Simulation summary

[transition-state theory on ωB97M-V//r2SCAN+rVV10] a-HfO2 with a surface OH coverage of 6.7 per nm², reaction [C6H5O3P]H* + HfCl4 → [C6H5O3P]HfCl3* + HCl at a full inhibitor layer of phenylphosphonic acid (bound by PhPO3H2 + OH* → PC6H5O3* + H* + H2O; 3.3 per nm²), less one molecule per cell,, supercell area 1.19 nm², p_gas = 10 Pa (remark: not checked against measurements; one patch of a glass that a learned potential made; with estimated vibrations): Arrhenius activation energy of the reaction from the adsorbed state at 250 °C = 0.76 eV, log10(k/s⁻¹) from the adsorbed state at 250 °C = 5.8, log10 of the reverse rate constant in s⁻¹ at 250 °C = 9.5, Arrhenius activation energy of the gaseous product's desorption step, 250 °C = 0.30 eV, 250 °C desorption rate constant of the gaseous product, as log10(k/s⁻¹) = 13.0, log10 of the reaction probability per impingement at T = 250 °C = 0.0
[transition-state theory on rev-vdW-DF2//r2SCAN+rVV10] clean (100) facet of Cu, reaction [C6H6N]* + Hf(NMe2)4 → NMe2* + [C6H6N]Hf(NMe2)3 (Hf(NMe2)4 = tetrakis(dimethylamido)hafnium) at a full inhibitor layer of aniline (bound by aniline → C6H6N* + ½ H2; 3.9 per nm²), supercell area 1.01 nm², p_gas = 10 Pa (remark: not checked against measurements; a surface atom is drawn up, over an unknown barrier; an inhibitor lifts off the surface, over an unknown barrier; an unconfirmed saddle; the separated products may be too high; with estimated vibrations): log10 of the net turnover frequency in s⁻¹ at 150 °C, neglecting competing reactions = -25.4, log10 of the net turnover frequency in s⁻¹ at 250 °C, neglecting competing reactions = -20.1, log10 of the net turnover frequency in s⁻¹ at 350 °C, neglecting competing reactions = -16.8
[r2SCAN+rVV10] clean (110) facet of Mo, H2 adsorbed on a full inhibitor layer of pyridine (bound by pyridine → C5H4N* + ½ H2; 4.6 per nm²), supercell area of 1.54 nm²: d_min(H_molecule–C_surface) = 2.88 Å, net molecular charge in the adsorbed state (Bader partitioning) = 0.00 e
[r2SCAN+rVV10] β-Si3N4(0001) with 6.0 OH and 6.0 NH per nm², reaction O-H* + MoCl5 → O-MoCl4* + HCl at a full inhibitor layer of bis(dimethylamino)dimethylsilane (bound by SiMe2(NMe2)2 + H* → SiC4H12N* + C2H7N; 2.0 per nm²), 1.50 nm² cell (remark: the slab has a lower form): Bader atomic charge of the O atom taking part in the reaction, at the transition state = -1.38 e, Bader atomic charge of the H atom taking part in the reaction, at the transition state = 0.44 e, Bader atomic charge of the Mo atom taking part in the reaction, at the transition state = 2.08 e, Bader atomic charge of the Cl atom taking part in the reaction, at the transition state = -0.40 e
[transition-state theory on rev-vdW-DF2//r2SCAN+rVV10] clean (110) facet of W, reaction MoCl5 → MoCl4* + Cl* at a full inhibitor layer of butanal (bound by butanal → C4H7O* + ½ H2; 4.0 per nm²), less one molecule per cell,, supercell area 1.48 nm², p_gas = 10 Pa (remark: not checked against measurements; other bonds change too; the inhibitors move aside, over an unknown barrier; the product can fall back, so it assumes a further step that takes 1 s; with estimated vibrations): log10 of the net turnover frequency in s⁻¹ at 250 °C, neglecting competing reactions = -7.6, log10 of the net turnover frequency in s⁻¹ at 400 °C, neglecting competing reactions = -5.7, log10 of the net turnover frequency in s⁻¹ at 550 °C, neglecting competing reactions = -4.5
[transition-state theory on r2SCAN+rVV10] amorphous Ta2O5 with 4.7 OH per nm², carrying the product of Ru(PhEt)(Et-chd) → RuC8H12* + C8H10* (and then C8H10 leaves to the gas), reaction Ru(Et-chd)* + H2 → RuH(Et-chd·H)*, 1.27 nm² cell, gas at 10 Pa (remark: not checked against measurements; a barrierless path may exist; a lower path may exist; includes a rearrangement of the surface; one patch of a glass that a learned potential made; the path runs on past a lower product; the precursor's own reaction is doubtful; the product can fall back, so it assumes a further step that takes 1 s; the slab has a lower form; with estimated vibrations): log10 of the net turnover frequency in s⁻¹ at 150 °C, neglecting competing reactions = -18.0, log10 of the net turnover frequency in s⁻¹ at 250 °C, neglecting competing reactions = -16.7, log10 of the net turnover frequency in s⁻¹ at 350 °C, neglecting competing reactions = -15.9, log10 of the net turnover frequency in s⁻¹ at 450 °C, neglecting competing reactions = -15.3
[r2SCAN+rVV10] clean (111) facet of Rh, tricarbonyl(trimethylenemethane)ruthenium adsorbed on a full inhibitor layer of (dimethylamino)trimethylsilane (bound by SiMe3(NMe2) → SiC5H14N* + ½ H2; 2.0 per nm²), supercell area of 0.99 nm² (remark: not checked against measurements; r2SCAN+rVV10's magnetism here may be an artefact): molecular adsorption energy (negative if bound) = -0.80 eV
[transition-state theory on rev-vdW-DF2//r2SCAN+rVV10] hydroxylated monoclinic ZrO2(-111), with 4.5 bridging OH per nm², carrying the product of O-H* + RuCpEt(CO)2 → O-RuEt(CO)2* + CpH, H2 adsorbed, 1.33 nm² cell (remark: not checked against measurements; the reference surface relaxed to a lower form): log10 of the rate constant for non-dissociative desorption in s⁻¹ at 150 °C = 12.7, log10 of the rate constant for non-dissociative desorption in s⁻¹ at 250 °C = 12.7, log10 of the rate constant for non-dissociative desorption in s⁻¹ at 350 °C = 12.7, log10 of the rate constant for non-dissociative desorption in s⁻¹ at 450 °C = 12.6
[optB88-vdW//r2SCAN+rVV10] Cu2O(100) with 5.6 bridging OH per nm² (a model of copper's native oxide), carrying the product of Ru(cymene)(chd) → C16H21Ru* + H* (by C-H scission, and then H2O leaves to the gas, taking the surface's OH with it), reaction Ru(cymene)(C6H7)* + H2 → RuH(C6H7)(cymene·H)*, supercell area of 1.43 nm² (remark: not checked against measurements; the precursor's own reaction is doubtful): reaction energy from the separated reactants to the adsorbed products = 0.98 eV
[optB88-vdW//r2SCAN+rVV10] a-SiO2 with a surface OH coverage of 4.1 per nm², TiBr4 adsorbed on a full inhibitor layer of (dimethylamino)trimethylsilane (bound by SiMe3(NMe2) + H* → SiC3H9* + C2H7N; 2.8 per nm²), less one molecule per cell,, supercell area of 1.45 nm² (remark: not checked against measurements; one patch of a glass that a learned potential made; the slab has a lower form): molecular adsorption energy (negative if bound) = -0.70 eV
[r2SCAN+rVV10] clean (111) facet of Pt, tricarbonyl(trimethylenemethane)ruthenium adsorbed on a full inhibitor layer of pyridine (bound by pyridine → C5H4N* + ½ H2; 4.2 per nm²), less one molecule per cell,, supercell area of 1.67 nm² (remark: not checked against measurements; it binds more strongly between the inhibitors): molecular adsorption energy (negative if bound) = -0.61 eV
[r2SCAN+rVV10] bare (100) face of TiN, reaction [C4H9S]* + Ru(acac)2(CO)2 → [C4H9S]Ru(acac)2(CO)* + CO (Ru(acac)2(CO)2 = bis(acetylacetonato)dicarbonylruthenium) at a full inhibitor layer of butanethiol (bound by BuSH → C4H9S* + ½ H2; 5.6 per nm²), less one molecule per cell,, supercell area of 1.78 nm² (remark: not checked against measurements; a higher saddle may lie on the way; a structure isn't fully relaxed; from a constrained structure, not a true saddle; the products lie above the transition state; the reference layer relaxed to a lower form): ΔETS (vs. separated reactants) = 2.66 eV
[transition-state theory on r2SCAN+rVV10] H/4H-SiC(0001) (one H on every first-layer Si), reaction Si-H* + MoCl5 → Si-MoCl4* + HCl, supercell area 0.98 nm², p_gas = 10 Pa (remark: this method missed its lab check on sticking probabilities; from a constrained structure, not a true saddle; on the hexagonally stacked one of this polytype's two terraces; with estimated vibrations): log10 of the net turnover frequency in s⁻¹ at 150 °C, neglecting competing reactions = -19.7, log10 of the net turnover frequency in s⁻¹ at 250 °C, neglecting competing reactions = -16.1, log10 of the net turnover frequency in s⁻¹ at 350 °C, neglecting competing reactions = -13.7, log10 of the net turnover frequency in s⁻¹ at 450 °C, neglecting competing reactions = -11.8
[rev-vdW-DF2//r2SCAN+rVV10] amorphous MoO3 with 4.1 OH per nm² (a model of molybdenum's native oxide), carrying the product of Ru(cymene)(chd) → Ru(cymene)* + chd, reaction Ru(cymene)* + H2 → RuH(cymene)* + H* (with that H on an atom that held the fragment), supercell area of 1.46 nm² (remark: not checked against measurements; one patch of a glass that a learned potential made; the precursor's own reaction is doubtful): reaction energy from the separated reactants to the adsorbed products = -0.08 eV
[optB88-vdW//r2SCAN+rVV10] pristine cubic TaN(100), distorted, reaction Ta(NMe2)5 → Ta(NMe2)4* + NMe2* (Ta(NMe2)5 = pentakis(dimethylamido)tantalum), supercell area of 1.54 nm² (remark: r2SCAN+rVV10 missed its lab check on barriers; a higher saddle may lie on the way; a structure isn't fully relaxed; its electronic state is in doubt; the ideal slab's distortion is peculiar to this cell; the saddle covers only part of the step; the saddle may be that of another motion): ΔETS (vs. separated reactants) = -2.34 eV, largest barrier from a minimum on the path itself = 1.88 eV
[transition-state theory on rev-vdW-DF2//r2SCAN+rVV10] native cobalt oxide, modelled as wurtzite CoO(0001) with 5.7 bridging OH/nm², reaction Ru(tmm)(CO)3 → C7H5O3Ru* + H* (by C-H scission, and then H2O leaves to the gas; Ru(tmm)(CO)3 = tricarbonyl(trimethylenemethane)ruthenium) at a full inhibitor layer of ethanol (bound by EtOH + OH* → C2H5O* + H2O; 5.7 per nm²), less one molecule per cell,, supercell area 1.40 nm², p_gas = 10 Pa (remark: not checked against measurements; from a constrained structure, not a true saddle; the inhibitors move aside, over an unknown barrier; this method nearly closes the oxide's gap; with estimated vibrations): Arrhenius activation energy of the reaction from the adsorbed state at 250 °C = 2.01 eV, log10(k/s⁻¹) from the adsorbed state at 250 °C = -6.4, log10 of the reaction probability per impingement at T = 250 °C = -22.8